First-principles data

formula	symmetry	case	theory	remark	result
SiO$_2$ (amorphous, 4.1 surface OH per nm²)	-	N atom (in C3H8HfN; bonded to 2 C and Hf) of the adsorbed product of the step O-H* + (O)2Hf(NEtMe)2* → (O)3Hf(NEtMe)* + HNEtMe (earlier: Hf(NEtMe)4 binds at O-H and loses NEtMe as HNEtMe, then the grafted group loses NEtMe as HNEtMe to another O-H), θ = 0.69 nm⁻²	r2SCAN ΔSCF on r2SCAN+rVV10 geometries	not checked against measurements; one small patch, and a learned potential made the glass; the surface is metastable, as it has a lower form; the product may have lower forms	binding-energy offset of the N 1s photoemission line from that of N bonded to one Hf and 2 C in Hf(NMeEt)4 gas 0.92 eV; initial-state term ΔE$_{init}$ of the N 1s binding-energy shift from N with 2 C and one Hf as nearest neighbours in Hf(NEtMe)4 vapour 1.34 eV; final-state term ΔE$_{final}$ of the N 1s binding-energy shift from N with 2 C and one Hf as nearest neighbours in Hf(NEtMe)4 vapour -0.42 eV
monoclinic HfO$_2$	-	F$_\text{O}$–N$_\text{i}$ center, charge 0, on the O site with 3 Hf at 2.04 to 2.14 Å, atom: N with 1 O at 1.51 Å and 3 Hf at 2.10 to 2.15 Å, part of the defect	PBEsol ΔSCF on r2SCAN geometries	such values missed their lab check	N 1s core-level binding energy shift relative to substitutional N on the O site in charge state -1 2.21 eV
uncovered (0001) face of ruthenium	-	N atom (bonded to H and 2 C, and to Ru of the surface) of intact adsorbed imidazole, θ = 0.99 nm⁻²	RPBE ΔSCF on r2SCAN+rVV10 geometries	not checked against measurements	core-level N 1s binding-energy shift (relative to N bonded to H and 2 C in gaseous imidazole, after adding the adsorbate-free surface's work function) -1.57 eV
β-Si$_3$N$_4$(0001) termination carrying 6.0 NH$_2$ + 6.0 NH per nm²	-	N atom (in C6H23HfN6Ti; bonded to 2 H, Hf and Ti) of the adsorbed product of the step Hf-N-H* + Ti(NMe2)4 → Hf-N-Ti(NMe2)3* + HNMe2 (earlier: HfCl4 binds at N-H and loses Cl as HCl, then NH3 replaces the grafted group's Cl with NH2, releasing HCl (three times)), θ = 0.67 nm⁻²	r2SCAN ΔSCF on r2SCAN+rVV10 geometries	not checked against measurements; the product may have lower forms	N 1s core-level shift with respect to N bound to 3 H atoms in gaseous NH$_3$ -4.46 eV; N 1s initial-state shift vs. N bound to 3 H in NH$_3$(g) -1.61 eV; core-hole screening part of the N 1s CLS relative to N coordinated to 3 H in an isolated NH$_3$ molecule -2.85 eV
TiN(111) with a mixed O/OH termination (O:OH = 2:1) filling all sites of the next N layer	-	N atom (in C2H8N, which has no bond to the surface; bonded to 2 H and 2 C; donating 2 H bonds to O) of reacted HNMe2 (turned into C2H8N (with H from the slab, with no bond to the surface)), θ = 1.08 nm⁻²	RPBE ΔSCF on r2SCAN+rVV10 geometries	not checked against measurements; an idealized termination; other products may be lower; the hole is probably overscreened in this small cell; a charge-transfer final state, so the main line may lie higher	core-level N 1s binding-energy shift (relative to N bonded to H and 2 C in gaseous HNMe2, after adding the adsorbate-free surface's work function) 1.07 eV
clean α-Al$_2$O$_3$(0001)	-	N atom (bonded to 2 C and Si, and to Al of the surface; one of 2 alike) of intact adsorbed SiH2(NEt2)2, θ = 0.73 nm⁻²	HSE06 ΔSCF on r2SCAN+rVV10 geometries	not checked against measurements; partly dissociated, with a bond stretched by over 18%	core-level N 1s binding-energy shift (relative to N bonded to 2 C and Si in gaseous SiH2(NEt2)2) -0.10 eV
Al$_{0.25}$Ga$_{0.75}$N/Si$_3$N$_4$ heterostructure formed on the polar surfaces of Al$_{0.25}$Ga$_{0.75}$N	-	N atom (bonded to 3 Si at 1.70 to 2.04 Å; 2.0 Å from the defect's centre; 1.8 Å into the amorphous Si3N4 from the interface at the N face (000-1) of Al0.25Ga0.75N) at a Si dangling bond (backed by three N) (charge -1; 1.0 Å into the amorphous Si3N4 from the interface at the N face (000-1) of Al0.25Ga0.75N) in a stack	HSE06 ΔSCF	atoms' shifts narrowly missed their lab check; one small model of the interface	defect-induced shift in the N 1s binding energy of the same atom -1.31 eV
Si$_3$N$_4$/Si(111)	-	N atom (bonded to 2 Si at 1.65 to 1.67 Å with an angle of 120°; 0.0 Å from the defect's centre; 0.8 Å into the amorphous Si3N4 from the interface) at an N dangling bond (backed by two Si) (charge -1; 0.8 Å into the amorphous Si3N4 from the interface) in a stack	HSE06 ΔSCF	atoms' shifts narrowly missed their lab check; one small model of the interface	ΔE$_B$(N 1s) referenced to the average line position inside the a-Si$_3$N$_4$ layer without the defect -2.91 eV
wurtzite AlN	P63mc	interstitial H next to interstitial N, charge -2, atom: N with 1 N at 1.55 Å and 3 Al at 1.79 to 1.89 Å, part of the defect	r2SCAN ΔSCF	such values missed their lab check	N 1s core-electron binding energy shift (ΔCEBE) relative to the pristine lattice -1.51 eV; initial-state contribution to the N 1s core-level shift relative to the perfect crystal -1.47 eV; final-state relaxation contribution to the N 1s BE shift from the perfect-lattice value -0.04 eV
hydroxylated bixbyite In$_2$O$_3$(111) surface with 3.4 bridging OH groups per nm²	-	N atom (in C9H24HfN3; bonded to 2 C and Hf) of the adsorbed product of the step O-H* + Hf(NEtMe)4 → O-Hf(NEtMe)3* + HNEtMe, θ = 0.56 nm⁻²	r2SCAN ΔSCF on r2SCAN+rVV10 geometries	not checked against measurements; the product may have lower forms	binding-energy offset of the N 1s photoemission line from that of N bonded to one Hf and 2 C in Hf(NMeEt)4 gas -1.46 eV; initial-state term ΔE$_{init}$ of the N 1s binding-energy shift from N with 2 C and one Hf as nearest neighbours in Hf(NEtMe)4 vapour -0.70 eV; final-state term ΔE$_{final}$ of the N 1s binding-energy shift from N with 2 C and one Hf as nearest neighbours in Hf(NEtMe)4 vapour -0.76 eV
amorphous InGaZnO4 with 6.9 OH per nm²	-	N atom (bonded to 2 C and Hf) of intact adsorbed Hf(NMe2)4, coverage 0.86 per nm²	PBEsol ΔSCF on r2SCAN+rVV10 geometries	not checked against measurements; one small patch, and a learned potential made the glass; the surface is metastable, as it has a lower form	N 1s CLS vs. the N site with one Hf and 2 C as bonded neighbours in gas-phase TDMAHf -0.64 eV
Mo(110)-(2×1)-O (θ = 1/2, 3-fold hollow sites)	-	N atom (in C9H17N2Zr; bonded to 2 C and Zr) of reacted ZrCp(NMe2)3 (split into C9H17N2Zr (on Mo and O) and C2H6N (on Mo)), θ = 0.89 nm⁻²	r2SCAN ΔSCF on r2SCAN+rVV10 geometries	not checked against measurements; other products may be lower	N 1s CLS vs. N bonded to 2 C and Zr in gaseous tris(dimethylamido)cyclopentadienylzirconium(IV), aligned to the vacuum level by adding the adsorbate-free slab's work function 0.14 eV; initial-state part of the N 1s shift (relative to N bonded to 2 C and Zr in gaseous ZrCp(NMe2)3, after adding the adsorbate-free surface's work function) 1.88 eV; final-state (screening) part of the N 1s shift (relative to N bonded to 2 C and Zr in gaseous ZrCp(NMe2)3, after adding the adsorbate-free surface's work function) -1.74 eV